formula; method; dead layer [Å of SiO₂]; capacitor's equivalent oxide thickness [Å]; electron barrier [eV]
Au on AO-ended BaZrO3 at +0% strain; PBEsol; -0.0885; 2.49; 1.61